At the r2SCAN on HSE06 geometries level, a complex of an yttrium dopant on a hafnium site and a fluorine dopant on an oxygen site in ferroelectric orthorhombic HfO2 (charge -1, spin 1/2, on the O site with 3 Hf at a mean 2.10 Å, about C1 symmetry, nucleus: Y with 7 O at 2.14 to 2.91 Å and 1 F at 2.36 Å, part of the defect, 3.88 Å from the atom with the most spin) (remark: hardly checked against measurements for such a metal; this charge is never the stable one; the electron may be partly the host's own; the isotropic part lacks core polarization) shows an isotropic HFCC of ⁸⁹Y of -0.16 MHz and an Y-89 axial HFCC b (A∥ = a_iso + 2b) of -0.11 MHz. At the DFT-HSE06 level, N on O's site next to Y on Al's site in alpha-Al2O3 [R-3c] (charge 0, spin 1/2, about C1 symmetry, nucleus: Y with 5 O at 2.06 to 2.28 Å and 1 N at 2.31 Å, part of the defect, 2.31 Å from the atom with the most spin) (remark: the isotropic part lacks core polarization) shows an isotropic HFCC of ⁸⁹Y of -30.5 MHz and an Y-89 axial HFCC b (A∥ = a_iso + 2b) of -7.08 MHz. At the r2SCAN on HSE06 geometries level, a complex of interstitial oxygen and a germanium dopant on an yttrium site in cubic Y2O3 [Ia-3] (charge +2, spin 1/2, on the Y site with 6 O at a mean 2.28 Å, about C1 symmetry, nucleus: Y with 6 O at 2.20 to 2.46 Å, 2.35 Å from the atom with the most spin) (remark: the isotropic part lacks core polarization) shows an isotropic HFCC of ⁸⁹Y of 5.11 MHz and an Y-89 axial HFCC b (A∥ = a_iso + 2b) of 0.20 MHz. According to PBEsol on HSE06 geometries, Y on La's site next to interstitial H in hexagonal La2O3 [P-3m1] (charge 0, spin 1/2, about Cs symmetry, nucleus: Y with 7 O at 2.24 to 2.74 Å, part of the defect, 4.8 Å from the atom with the most spin) (remark: this charge is never the stable one; the isotropic part lacks core polarization) has an isotropic HFCC of ⁸⁹Y of -4.09 MHz and an Y-89 axial HFCC b (A∥ = a_iso + 2b) of -0.50 MHz. At the PBEsol on HSE06 geometries level, a complex of an yttrium dopant on a hafnium site and an aluminum dopant on a hafnium site in HfZrO4 [Pc] (polar orthorhombic phase, Hf and Zr in alternate (001) planes, charge -1, spin 1/2, about C1 symmetry, nucleus: Y with 7 O at 2.14 to 2.56 Å, part of the defect, 2.56 Å from the atom with the most spin) (remark: this charge is never the stable one; the isotropic part lacks core polarization) shows an isotropic HFCC of ⁸⁹Y of 0.52 MHz and an Y-89 axial HFCC b (A∥ = a_iso + 2b) of -0.93 MHz. At the PBEsol on HSE06 geometries level, an yttrium dopant on a silicon site in zinc-blende SiGe [F-43m] (an ordered alloy, charge 0, spin 1/2, about Cs symmetry, nucleus: Y with 4 Ge at 2.73 to 2.82 Å and 1 Si at 3.33 Å, part of the defect, 2.82 Å from the atom with the most spin) (remark: sensitive to the k-mesh; rough, as it's sensitive to the k-mesh; the isotropic part lacks core polarization) shows an isotropic HFCC of ⁸⁹Y of -2.47 MHz and an Y-89 axial HFCC b (A∥ = a_iso + 2b) of -2.45 MHz.